- chlorinated (-111)-oriented slab of monoclinic HfO2 with 9.2 × 10¹⁴ chlorine atoms per cm², reaction Hf(NH2)2* + Cl* + NH3(g) → Hf(NH2)3* + HCl(g) at a top Hf atom (originally bonded to 4 O and 3 Cl), 1.31 nm² supercell: RPBE//r2SCAN+rVV10 (remark: not checked against measurements; includes the strain of a crowded layer; may include a rearrangement of the surface) reaction energy of ligand uptake 0.61 eV
- (111)-oriented β-PbF2 surface, reaction Pb(HCOO)* + F* + HCOOH(g) → Pb(HCOO)2* + HF(g) at a top Pb atom (originally bonded to 7 F), 1.35 nm² supercell: HSE06-D3(BJ)//r2SCAN+rVV10 (remark: not checked against measurements; may include a rearrangement of the surface) reaction energy of ligand uptake 0.03 eV
- (0001) surface of GaN with an Cl : top-Ga ratio of 3 : 4, reaction Ga* + Cl* + Hacnac(g) → Ga(acnac)* + HCl(g) (acnac = 4-iminopent-2-en-2-olate) at a top Ga atom (originally bonded to 3 N and 2 Cl), 1.05 nm² supercell: RPBE//r2SCAN+rVV10 (remark: not checked against measurements; the polar slab has an unscreened field) reaction energy of ligand uptake 1.37 eV
- CuCl2(001), reaction Cu(OiPr)* + Cl* + iPrOH(g) → Cu(OiPr)2* + HCl(g) at a top Cu atom (originally bonded to 4 Cl), 1.67 nm² cell: HSE06-D3(BJ)//r2SCAN+rVV10 (remark: not checked against measurements; a lower magnetic state may exist; a state may be metastable; its electronic state is in doubt) reaction energy of ligand uptake 1.06 eV
- adsorbate-free rutile-type GeO2(110), reaction Ge(acac)2* + Hacac(g) → Ge(acac)3* + H* (on O) at a top Ge atom (originally bonded to 5 O), 1.43 nm² supercell: HSE06-D3(BJ)//r2SCAN+rVV10 (remark: not checked against measurements; a state may be metastable; crowded by its periodic images; sensitive to the slab's thickness) reaction energy of ligand uptake -1.44 eV
- (001)-oriented SnF4 surface, reaction Sn(C2H5)2* + F* + Zn(C2H5)2(g) → Sn(C2H5)3* + ZnF(C2H5)(g) at a top Sn atom (originally bonded to 6 F), 1.65 nm² supercell: rev-vdW-DF2//r2SCAN+rVV10 (remark: not checked against measurements; a state may be metastable) reaction energy of ligand uptake 0.09 eV
- fivefold-coordinated site on ScF3(100), reaction Sc* + F* + Hdmae(g) → Sc(dmae)* + HF(g) (dmae = 2-dimethylaminoethoxide) at a top Sc atom (originally bonded to 5 F), 1.62 nm² supercell: ωB97M-V//r2SCAN+rVV10 (remark: not checked against measurements; includes a rearrangement of the surface) reaction energy of ligand uptake -0.87 eV
- (10-14)-oriented MgCl2 surface, reaction Mg* + dmpe(g) → Mg(dmpe)* (dmpe = 1,2-bis(dimethylphosphino)ethane) at a top Mg atom (originally bonded to 5 Cl), 1.56 nm² supercell: r2SCAN+rVV10 (remark: not checked against measurements) reaction energy of ligand uptake -1.85 eV
- fluorinated monoclinic HfO2(-111), with 18.3 F per nm², reaction Hf(OiPr)* + F* + iPrOH(g) → Hf(OiPr)2* + HF(g) at a top Hf atom (originally bonded to 6 F; already out on the surface, 6.3 Å from its lattice site), in a rebuilt form of the surface, 1.31 nm² cell: r2SCAN+rVV10 (remark: not checked against measurements; a state may be metastable; includes a rearrangement of the surface; the surface has many rebuilt forms, and lower ones may exist; the surface is metastable, as it has a lower form) reaction energy of ligand uptake -0.22 eV
- (010)-oriented YF3 surface, reaction YBr2* + F* + SiBr4(g) → YBr3* + SiFBr3(g) at a top Y atom (originally bonded to 8 F), 1.66 nm² supercell: rev-vdW-DF2//r2SCAN+rVV10 (remark: not checked against measurements) reaction energy of ligand uptake -0.29 eV
- (10-10)-oriented LaCl3 surface, reaction La(PF3)* + PF3(g) → La(PF3)2* at a top La atom (originally bonded to 8 Cl), 1.96 nm² supercell: rev-vdW-DF2//r2SCAN+rVV10 (remark: not checked against measurements; a state may be metastable) reaction energy of ligand uptake 0.72 eV
- (-111)-oriented β-ZrF4 surface, reaction Zr(NMe2)* + F* + Ga(NMe2)3(g) → Zr(NMe2)2* + GaF(NMe2)2(g) at a top Zr atom (originally bonded to 6 F), 1.80 nm² supercell: rev-vdW-DF2//r2SCAN+rVV10 (remark: not checked against measurements; a state may be metastable) reaction energy of ligand uptake 0.54 eV
- sixfold-coordinated site on the α-AlF3 (01-12) surface, reaction Al* + F* + CH3SH(g) → Al(SCH3)* + HF(g) at a top Al atom (originally bonded to 6 F), 1.92 nm² supercell: ωB97M-V//r2SCAN+rVV10 (remark: not checked against measurements) reaction energy of ligand uptake 0.77 eV
- β-ZrF4(100) bearing one additional ZrF4 unit, reaction Zr(CF3COO)* + F* + CF3COOH(g) → Zr(CF3COO)2* + HF(g) at the added Zr atom (originally bonded to 6 F), 1.54 nm² supercell: HSE06-D3(BJ)//r2SCAN+rVV10 (remark: not checked against measurements) reaction energy of ligand uptake -0.38 eV
- fluorinated (110) face of rutile-phase SnO2 carrying 9.3 fluorine atoms per square nanometer, reaction Sn* + F* + Hacnac(g) → Sn(acnac)* + HF(g) (acnac = 4-iminopent-2-en-2-olate) at a top Sn atom (originally bonded to 5 O and 1 F), 1.29 nm² supercell: rev-vdW-DF2//r2SCAN+rVV10 (remark: not checked against measurements; a state may be metastable; sensitive to the slab's thickness) reaction energy of ligand uptake 0.08 eV
- hexacoordinate site on the (01-12) face of GaF3, reaction Ga(C2H5)2* + F* + C2H6(g) → Ga(C2H5)3* + HF(g) at a top Ga atom (originally bonded to 6 F), 2.01 nm² supercell: rev-vdW-DF2//r2SCAN+rVV10 (remark: not checked against measurements; a state may be metastable) reaction energy of ligand uptake 1.09 eV
- NiCl2(10-14) slab with one more NiCl2 unit, reaction Ni* + en(g) → Ni(en)* (en = ethylenediamine) at the added Ni atom (originally bonded to 4 Cl), 1.44 nm² supercell: HSE06-D3(BJ)//r2SCAN+rVV10 (remark: not checked against measurements) reaction energy of ligand uptake -2.80 eV
- (111)-oriented CdF2 surface, reaction CdBr* + F* + HBr(g) → CdBr2* + HF(g) at a top Cd atom (originally bonded to 7 F), 1.50 nm² supercell: RPBE//r2SCAN+rVV10 (remark: not checked against measurements) reaction energy of ligand uptake -0.65 eV
- (01-12)-oriented InF3 surface, reaction In* + F* + Hdmae(g) → In(dmae)* + HF(g) (dmae = 2-dimethylaminoethoxide) at a top In atom (originally bonded to 6 F), 1.17 nm² supercell: RPBE//r2SCAN+rVV10 (remark: not checked against measurements) reaction energy of ligand uptake 0.18 eV
- (110)-oriented MgF2 surface, reaction Mg* + F* + iPrOH(g) → Mg(OiPr)* + HF(g) at a top Mg atom (originally bonded to 5 F), 1.58 nm² supercell: rev-vdW-DF2//r2SCAN+rVV10 (remark: not checked against measurements) reaction energy of ligand uptake 0.41 eV
- (110)-oriented NiF2 surface, reaction Ni* + pyridine(g) → Ni(py)* (py = pyridine) at a top Ni atom (originally bonded to 5 F), 1.20 nm² supercell: HSE06-D3(BJ)//r2SCAN+rVV10 (remark: not checked against measurements) reaction energy of ligand uptake -1.83 eV
- (0001)-oriented LaF3 surface, reaction La(OiPr)2* + F* + iPrOH(g) → La(OiPr)3* + HF(g) at a top La atom (originally bonded to 9 F), 1.33 nm² supercell: HSE06-D3(BJ)//r2SCAN+rVV10 (remark: not checked against measurements) reaction energy of ligand uptake 0.34 eV
- clean Sc2O3(111) surface of the bixbyite phase, reaction Sc(Me2amd)2* + H(Me2amd)(g) → Sc(Me2amd)3* + H* (on O) (Me2amd = N,N'-dimethylacetamidinate) at a top Sc atom (originally bonded to 5 O), 1.67 nm² supercell: HSE06-D3(BJ)//r2SCAN+rVV10 (remark: not checked against measurements; a state may be metastable) reaction energy of ligand uptake -0.24 eV
- FeCl2(10-14), reaction Fe(py)* + pyridine(g) → Fe(py)2* (py = pyridine) at a top Fe atom (originally bonded to 5 Cl), 1.50 nm² cell: rev-vdW-DF2//r2SCAN+rVV10 (remark: not checked against measurements; its electronic state is in doubt) reaction energy of ligand uptake -0.71 eV